formula; space group; method; N(E) within ~0.4 eV of E_F [states/eV per atom]
Ru₅CoTiTa; Pm, no. 6; DFT-HSE06; 0.761